First-principles data

La₃In₂Ga₃O₁₂ [Ia3̄d], T/K = 300 by r2SCAN -> lattice thermal conductivity κL 7.1 W/mK, κ_lat without phonon-isotope scattering 7.7 W/mK, lattice thermal conductivity at a grain size of 100 nm 3.7 W/mK, phonon thermal diffusivity Dph 2.9 mm²/s, volumetric heat capacity at constant volume 2.42 MJ/(m³ K), anharmonic phonon linewidth as a percentage of phonon frequency (weighted by heat capacity) 1.5
tantalum oxide trifluoride [Cmcm], T/K = 300 by r2SCAN+rVV10 -> lattice thermal conductivity κL 5.9 W/mK, κ_lat without phonon-isotope scattering 5.9 W/mK, lattice thermal conductivity at a grain size of 100 nm 5.1 W/mK, phonon thermal diffusivity Dph 2.3 mm²/s, volumetric heat capacity at constant volume 2.59 MJ/(m³ K), anharmonic phonon linewidth as a percentage of phonon frequency (weighted by heat capacity) 3.2
CsDyS₂ [P6₃/mmc], T/K = 600 by r2SCAN+rVV10 -> lattice thermal conductivity κL 1.9 W/mK, κ_lat without phonon-isotope scattering 1.9 W/mK, lattice thermal conductivity at a grain size of 100 nm 1.5 W/mK, phonon thermal diffusivity Dph 1.3 mm²/s, volumetric heat capacity at constant volume 1.44 MJ/(m³ K), anharmonic phonon linewidth as a percentage of phonon frequency (weighted by heat capacity) 3.8
CaAl2Si2-type BaMg2As2 [P-3m1], at 300 K by r2SCAN+rVV10 -> lattice thermal conductivity κL in the a direction 7.2 W/mK, lattice contribution to the b-axis thermal conductivity 7.2 W/mK, κL along c 5.8 W/mK